crystal & symmetry & system & theory & calculated band gap [eV] & lab value \\
\hline
GaNaSSe & I2$_1$2$_1$2$_1$ & - & HISS & 3.86 & - \\
beta-N$_4$Si$_3$ & - & +3.38% shear deformation between [0001] and [1$\bar{1}$00] & hybrid DFT (HSE06) & 5.79 & unstrained N4Si3 (amorphous): band gap = 5.0 eV (298 K) \\
Rb2SeBr4 & I4/mmm & - & optB88-vdW & 1.59 & - \\
KSe & P6$_3$/mmc & - & DFT (LDA) & 0.75 & - \\
C$_2$N$_2$Se$_2$Sn & P$\bar{1}$ & - & HISS & 3.11 & - \\
HScSe & P$\bar{6}$m2 & - & DFT (LDA) & 0.55 & - \\
Br$_3$PSr$_3$ & Pm$\bar{3}$m & - & DD-r2SCANH & 2.96 & - \\
Si$_2$Ta$_2$TiZr & C2/m & - & vdW-DF-cx & 0.00 & - \\
roquesite (CuInS$_2$) & - & - & hybrid DFT (HSE06) & 1.29 & band gap = 1.53 eV (chalcopyrite, 300 K) \\
Al$_2$C & P6$_3$/mmc & - & rev-vdW-DF2 & 0.00 & - \\
SrZrO3 & R-3c & - & HLE17 & 4.05 & - \\
Sr3CaBr8 & I4/mmm & +3% uniaxial strain along [001] & evGW0@PBEsol & 5.87 & - \\